Computed values

Crystal, Case, Method, Remark, Result
"substrate-free ZrO2 film 8 cation layers thick, cut parallel to the (110) plane of the monoclinic P21/c crystal", "O → NH substitution, 3 per 39 Å² on each side", HSE06 on r²SCAN+rVV10 geometries, this method missed its lab check; sensitive to the arrangement of H; the k-mesh can miss a band edge, ionization energy from the bulk VBM averaged over both surfaces 6.02 eV
vacuum-separated HfO2 (001) slab containing 2 cation planes and constructed from the non-centrosymmetric orthorhombic structure (space group Pca2_1), "polar c axis, OH⁻ groups added to the positive face and H⁺ ions to the negative face, 1 of each per 26 Å² surface cell", one-shot HSE06 on r²SCAN+rVV10 orbitals and geometries, this method missed its lab check; sensitive to the arrangement of H; the k-mesh can miss a band edge, bulk-referenced ionization potential of the positively polarized surface 7.79 eV; ionization energy (IE) from the bulk VBM at the face with negative polarization charge 7.48 eV